First-principles data

According to vdW-DF-cx, the (100) face of CdZn2S3 (space group Imm2) (9.7 Å thick layer) (remark: doubtful: it includes the strain energy of another functional's geometry) has an E_surf of 0.58 J/m^2. At the DFT (PBEsol) level, the (11-20) face of Hg2Zn3Te5 (space group R3m) (4.4 Å thick layer) shows an E_surf of 0.20 J/m^2. At the DFT (PBEsol) level, the (11-20) surface of In3Cu2Co2Sb3 (space group P3m1) (4.1 Å film) shows an E_surf of 0.82 J/m^2. According to DFT (r2SCAN), the (10-10) face of YRu2 (space group P63/mmc) (9.0 Å thick layer) has an E_surf of 1.99 J/m^2. According to SevenNet-l3i5 (machine-learned potential), the (10-11) face of YZr3 (space group P63/mmc) (7.7 Å thick layer) has an E_surf of 0.87 J/m^2. According to MACE-MPA-0 (machine-learned potential), the (010) face of La3Pt3Ge (space group P-1) (10.9 Å thick layer) (remark: doubtful) has an E_surf of 0.64 J/m^2. At the MACE-MPA-0 (machine-learned potential) level, the (110) face of TaRuO4 (space group I41md) (9.6 Å thick layer) shows an E_surf of 1.12 J/m^2. According to SevenNet-0 (machine-learned potential), the (100) face of ScHf2Zn9 (space group C2/m) (4.2 Å thick layer) has an E_surf of 1.23 J/m^2.